Computed values

## InGaZnO4 with an amorphous structure, 24 In atoms, pristine, quenched model 1
r2SCAN with semicore states results
remark: such values missed their lab check, which had only other elements; a learned potential made the glass
mean size of the quadrupole coupling C_Q of ¹¹⁵In (over all): 236 MHz
mean size of the quadrupole coupling C_Q of ¹¹⁵In (over the 16 bonded to 5 O): 260 MHz
mean size of the quadrupole coupling C_Q of ¹¹⁵In (over the 8 bonded to 6 O): 188 MHz

## β-Ga2O3:Cl (C2/m) with [Cl] = 1.6×10²¹ cm⁻³ (2.78% of the O sites), periodic supercell, dopant charge state q = 0, site next to 3 Ga (1 on tetrahedral sites), undoped r2SCAN cell parameters, site point group m, SOC not included
r2SCAN results
remark: the same calculation in HSE06 missed its lab check
theoretical change in the band gap (undoped host with as many electrons in jellium): -0.020 eV
rise of the absorption edge (undoped host with as many electrons in jellium): 1.356 eV
optical effective mass (undoped host with as many electrons in jellium): 0.483 m_e
unscreened plasma energy (undoped host with as many electrons in jellium): 2.13 eV

## layered hexagonal (held flat) GaN with Mg on 4.17% of the cation sites and Zr on 4.17% of the cation sites, stress-free, one quasi-random Ga44Mg2Zr2N48 cell
r2SCAN+rVV10 results
effective coordination number of N: 3.6
mean bond length of N: 1.955 Å

## clean TiN(100) slab, N atom (bonded to 2 C and Hf, and to Ti of the surface; N-C 1.46 to 1.47 Å, N-Hf 2.29 Å, N-surface Ti 2.28 Å; one of 2 alike) of intact adsorbed HfCp(NMe2)3, at a coverage of 0.86/nm²
r2SCAN ΔSCF on r2SCAN+rVV10 geometries results
remark: not checked against measurements
initial-state part of the N 1s shift (relative to N bonded to 2 C and Hf in gaseous HfCp(NMe2)3, after adding the adsorbate-free surface's work function): 0.84 eV

## loss of AsH3 from GaH3(AsH3) to give GaH3 in the gas phase
CCSD(T)//ωB97X-D3(BJ) results
remark: not checked against measurements
bond dissociation energy at 0 K: 0.35 eV

## amorphous SiOCN with 11 at.% H (Si40O40N18C10H14 model), reaction Si-N + H2O → Si-OH + H-N of one molecule with one Si-N bond, for one typical Si–N bond of length 1.76 Å, Si bound to 2 O and 2 N, departing N bound to 3 Si, Si–N–Si angles of 119° and 124° to this bond
r2SCAN on r2SCAN+rVV10 geometries results
remark: the same calculation in r2SCAN+rVV10 missed its lab check on reaction energies; the glass is a bond-switching model; includes a lasting rearrangement of the glass
reaction energy (from the free gas and the empty glass, negative if favourable): 0.51 eV

## BN (F-43m), vacancy on N's site, charge +3, no free-carrier scattering, 1e20 defects/cm³
PBEsol (partly with r2SCAN force constants) + T-matrix and Boltzmann transport results
remark: the same calculation in r2SCAN missed its lab check on dopants that give free carriers; the defect's scattering is probably a little low; a lower structure may have been missed; this charge state may not be the stable one
mean phonon-defect scattering rate (3 THz): 0.55 ns⁻¹
mean phonon-defect scattering rate (4 THz): 1.8 ns⁻¹
mean phonon-defect scattering rate (6 THz): 9.9 ns⁻¹
mean phonon-defect scattering rate (8 THz): 33 ns⁻¹
mean phonon-defect scattering rate (12 THz): 160 ns⁻¹
mean phonon-defect scattering rate (16 THz): 230 ns⁻¹

## one W atom on free-standing monolayer h-BN with a single B vacancy, at 2% biaxial tension
HSE06+rVV10 on r2SCAN+rVV10 geometries results
remark: the same calculation in r2SCAN+rVV10 missed its lab check
binding energy (at its deepest site, against the free atom, positive if bound): 10.79 eV
energy relative to the free atom (at the transition state for passing through): -9.65 eV
energy relative to an adatom on the pristine sheet (at its deepest site): -10.43 eV
energy relative to an adatom on the pristine sheet (at the transition state for passing through): -9.29 eV

## O-bound bis(tert-butylimido)(dimethylamido)molybdenum fragment from the reaction of Mo(NtBu)2(NMe2)2 with surface O-H (byproduct HNMe2) on amorphous Al2O3 having 7.2 OH per nm², reaction Mo(NtBu)2(NMe2)* + H2 → MoH(NtBu)2* + HNMe2, 10 Pa gas pressure, 2.22 nm² cell
transition-state theory on ωB97M-V//r2SCAN+rVV10 results
remark: not checked against measurements; one patch of a glass that a learned potential made; the precursor's own reaction is doubtful; the slab has a lower form
Arrhenius activation energy of the reaction from the adsorbed state (250 °C): 1.52 eV
log10 of the rate constant of the reaction from the adsorbed state in s⁻¹ (250 °C): -4.2
log10 of the reverse rate constant in s⁻¹ (250 °C): 0.4
Arrhenius activation energy of desorption of the gaseous product (250 °C): 1.15 eV
log10 of the rate constant of desorption of the gaseous product in s⁻¹ (250 °C): 7.2
log10 of the reaction probability per collision (250 °C): -17.2

## reaction Ir(CH3C(O)CHC(CH2)O)(CO)2* → Ir(CO)2* + CH3C(O)CHC(CH2)O* on Si-terminated IrSi(011) (axes b < a < c)
harmonic transition-state theory on rev-vdW-DF2 results
remark: this method missed its lab check on barriers; a bond is so stretched that an adsorbate may be little more than its pieces
log10 of the forward rate constant in s⁻¹ (200 °C): 7.3
log10 of the forward rate constant in s⁻¹ (300 °C): 8.2
log10 of the forward rate constant in s⁻¹ (400 °C): 8.9

## gaseous SiH3(SH), name: (sulfanyl)silane
binary-encounter-Bethe (BEB) theory on Hartree-Fock orbitals with an ωB97M-V threshold results
remark: not checked against measurements
total electron-impact ionization cross section at 10 eV: 0.00862 Å²
total electron-impact ionization cross section at 12 eV: 0.374 Å²
total electron-impact ionization cross section at 15 eV: 1.42 Å²
total electron-impact ionization cross section at 20 eV: 3.57 Å²
total electron-impact ionization cross section at 30 eV: 6.35 Å²
total electron-impact ionization cross section at 50 eV: 8.16 Å²

## Cl-loss channel forming SnCl2⁻ in DEA to gaseous SnCl3
CCSD(T)//ωB97X-D3(BJ) results
remark: not checked against measurements
thermochemical threshold energy at 0 K: 0.19 eV

## free pair of neutral argon and iron atoms, pair energy minus the sum of the isolated-atom energies, lowest state found
scalar-relativistic MP2 results
remark: not checked against measurements
interaction energy (0.5 Å apart): 908.3 eV
interaction energy (0.6 Å apart): 521.0 eV
interaction energy (0.7 Å apart): 287.3 eV
interaction energy (0.8 Å apart): 164.1 eV
interaction energy (0.9 Å apart): 100.8 eV
interaction energy (1 Å apart): 66.16 eV

## bare (111) face of iridium, butanethiol adsorbed, in-plane cell area 1.02 nm²
optB88-vdW//r2SCAN+rVV10 results
remark: not checked against measurements
molecular adsorption energy (negative if bound): -1.69 eV

## RhAl (Pm-3m), free-standing 0.45 nm thick (100) film, 3 atomic layers, both faces Al-terminated, 300 K, current along [011]
PBEsol on rescaled r2SCAN geometries results
remark: not checked against measurements; the relaxation wasn't fully converged; functionals differ widely on its moments
ballistic conductance per width: 6.49 G₀/nm
ballistic conductance per cross-sectional area: 1.13 ×10¹⁵ S/m²
ratio to the bulk's ballistic conductance per area: 2.67
ratio to the bulk's conductivity (at the same constant relaxation time): 1.66
share of the ballistic conductance in the majority spin channel: 55 %

## adsorbate-free Ru (0001) facet, N atom (bonded to 2 C and Hf) of intact adsorbed Hf(NEtMe)4, at a coverage of 0.63/nm²
r2SCAN ΔSCF on r2SCAN+rVV10 geometries results
remark: its lab check passed, but had no case like this; the hole is probably overscreened in this small cell; a charge-transfer final state, so the main line may lie higher
core-level N 1s binding energy (from the Fermi level, calibrated to one measured line): 397.88 eV

## gaseous GeF2, name: difluorogermylene
PBE0-D3(BJ)//ωB97X-D3(BJ) results
remark: not checked against measurements
adiabatic ionization energy: 11.42 eV
vertical electron affinity: 0.66 eV
adiabatic electron affinity: 0.82 eV
anion vertical detachment energy: 0.98 eV

## 3C-SiC (F-43m), Ga on Si's site, charge -1, no free-carrier scattering, 1e20 defects/cm³
PBEsol (partly with r2SCAN force constants) + T-matrix and Boltzmann transport results
remark: the same calculation in r2SCAN missed its lab check on dopants that give free carriers; the defect's scattering is probably a little low; may not be converged in the phonon mesh
lattice thermal conductivity at 200 K: 351 W/(m K)
lattice thermal conductivity at 400 K: 179 W/(m K)
lattice thermal conductivity at 600 K: 124 W/(m K)

## gaseous Cu(C5H2F7N2)2 (C5H2F7N2 has SMILES N=C(C(F)=C([NH-])C(F)(F)F)C(F)(F)F), from the crystal with space group P21/c, 2 formula units per primitive cell
r2SCAN on an unrelaxed geometry taken from a crystal results
energy of the S = 3/2 state relative to the S = 1/2 state: 190 kJ/mol

## SiCH3* + H* → Si* + CH4* on Ni2Si(100) (δ phase, Ni termination, cell axes b < a < c)
harmonic transition-state theory on RPBE//rev-vdW-DF2 results
remark: the surface itself rearranges
log10 of the backward rate constant in s⁻¹ (300 °C, per site at unit coverages): -5.2

## 0.5 ML O(3-fold hollow)/Mo(110)-(2×1), O atom (bonded to H and C, and to 2 Mo of the surface) of intact adsorbed iPrOH, at a coverage of 0.89/nm²
PBEsol ΔSCF on r2SCAN+rVV10 geometries results
core-level O 1s binding energy (from the Fermi level, calibrated to one measured line): 533.62 eV

## interstitial O in a stack of amorphous HfO2 and amorphous SiO2 between TiN(001) electrodes with 1.7 more O per nm², 2.0 Å from the electrode's outer plane at interface 1 (with the amorphous HfO2), 8.6×10¹³ per cm²
PBEsol results
remark: one site in one model; the defect moves or rebonds away from this site; includes a wider rearrangement of the stack; not checked against measurements
formation energy at the electrode's Fermi level (against O2 molecules): -4.09 eV

## gas-phase reaction Ti(CF3)(OMe)3 → Ti(CF3)(OMe)2 + OMe
ωB97M(2)//PBE0-D3(BJ) results
remark: not checked against measurements; a species has a lower, rearranged form
bond dissociation enthalpy at 298 K: 407.5 kJ/mol

## Cl in place of one Mo atom 2.4 Å below the Si-terminated hexagonal MoSi2(10-11) surface, Cl relaxes off the site
r2SCAN+rVV10 on rescaled rev-vdW-DF2 geometries results
remark: the same calculation in rev-vdW-DF2 missed its lab check on pure metals; metastable, as a structure with a displaced host atom lies over 1 eV lower; reference state: a host atom moved far off its site
segregation energy (from the like site 4.6 Å deep, negative if this site is favored): 0.13 eV

## gas-phase dissociation MoCpH2 → MoCpH + H
CCSD(T)//ωB97X-D3(BJ) results
remark: not checked against measurements; a ground state's spin is unsure
bond dissociation energy at 0 K: 2.74 eV

## Si:HfO2 in the antipolar Pbca phase, 6.25 cation% Si, εxx = εyy = -1% referred to the polar phase's (111) plane, this phase's own lowest-energy orientation, one SQS realization, Hf30Si2O64
r2SCAN+rVV10 results
remark: not checked against measurements
shortest edge of the pseudocubic cell: 4.966 Å
middle edge of the pseudocubic cell: 5.015 Å
longest edge of the pseudocubic cell: 5.183 Å

## Al vacancy on the Al-terminated (100) surface of CsCl-type RuAl, unreconstructed surface, lowest-energy termination
r2SCAN results
remark: not checked against measurements; uses lower magnetic states in which it wasn't relaxed
effective formation energy (against the bulk, stoichiometric crystal at 300 °C): 1.43 eV

## methylated amorphous SiO2 (a model of SiOCH), with 2.8 Si-CH3 and 1.4 OH per nm², carrying the product of O-H* + Ru(EtCp)(dmpd) → O-Ru(EtCp)* + Hdmpd, H2 adsorbed, in-plane cell area 1.45 nm²
transition-state theory on r2SCAN+rVV10 results
remark: not checked against measurements; one patch of a glass that a learned potential made; the precursor's own reaction is doubtful; the slab may have a lower form
Arrhenius activation energy of molecular desorption (250 °C): 0.42 eV
log10 of the prefactor of molecular desorption in s⁻¹ (250 °C): 15.3
log10 of the rate constant of molecular desorption in s⁻¹ (150 °C): 10.3
log10 of the rate constant of molecular desorption in s⁻¹ (250 °C): 11.3
log10 of the rate constant of molecular desorption in s⁻¹ (350 °C): 11.9
log10 of the rate constant of molecular desorption in s⁻¹ (450 °C): 12.4

## NH2/NH-terminated amorphous Si3N4 (4.3 NH2/nm², 4.3 NH/nm²), reaction N-H* + MoCl5 → N-MoCl4* + HCl at a full inhibitor layer of 1,2,4-triazole (bound by triazole + NH2* → C2H2N3* + NH3; 3.4 per nm²), in-plane cell area 1.16 nm²
HSE06-D3(BJ)//r2SCAN+rVV10 results
remark: not checked against measurements; its edge-sharing tetrahedra may be unusually reactive; one patch of a glass that a learned potential made; the slab has a lower form
transition-state energy (relative to the separated reactants): 1.36 eV
activation barrier (from the adsorbed state): 2.91 eV
shift of the transition-state energy by the inhibitor (inhibited less uninhibited surface, each at its best site): 2.62 eV
reaction energy (from the separated reactants to the adsorbed products): 0.26 eV
reaction energy (from the separated reactants to the separated products): -0.11 eV

## freestanding AlN thin film with (0001) orientation and 3 cation layers derived from the wurtzite structure (P63mc), 2×2 cell, with 1 × (N³⁻ added on the positive face and N³⁻ taken off on the negative face) per 33 Å² cell
r2SCAN+rVV10 results
remark: not checked against measurements; unsure, as the film's gap is nearly or fully closed in r2SCAN+rVV10; rough, as the bare film leaves this phase
energy change from the bare film (per pair of charges put on the faces, negative if favorable): 6.361 eV

## Ce-doped orthorhombic Pbcn HfO2 with 6.25% of cation sites doped, εxx = εyy = 0% referred to the polar phase's (001) plane, this phase's own lowest-energy orientation, one SQS realization, Hf30Ce2O64
r2SCAN+rVV10 results
mean Bader charge of Ce: 2.44 e
mean Bader charge of Hf: 2.74 e
mean Bader charge of O: -1.36 e

## non-crystalline In–Ga–Zn oxide with [In]:[Ga]:[Zn] = 1:2:1, O atom (bonded to 1 In, 2 Ga and 1 Zn; to 1 In and 2 Ga without the defect; 3.80 Å from the defect) at an O vacancy holding two H (charge +2; as one H on metal and a hydroxyl; the missing O was bonded to 1 In, 2 Ga and 1 Zn; nearest metals Zn at 1.8 Å, In at 2.0 Å, Ga at 2.4 Å, Ga at 2.8 Å and Ga at 3.2 Å)
HSE06 on r2SCAN geometries results
remark: such values missed their lab check; a learned potential made the glass; includes a lasting rearrangement of the glass
quadrupole coupling C_Q of ¹⁷O: 4.53 MHz